DFT results

Calculations on zinc-blende CdS (F-43m) with GGA-PBEsol yield an energy difference ΔE with respect to the wurtzite phase of 1.47 meV/atom.
Calculations on rock-salt ZnO (Fm-3m) with rSCAN yield an energy difference ΔE with respect to the wurtzite phase of 118.3 meV/atom.
With revPBE, we obtain for 3C-SiC (remark: doubtful: it includes the strain energy of another functional's geometry) an energy difference ΔE with respect to the wurtzite phase of -2.41 meV/atom.
Calculations on tetragonal BeO (P4_2/mnm) with PET-OMat-S (machine-learned potential) yield an energy difference ΔE with respect to the wurtzite phase of 8.56 meV/atom.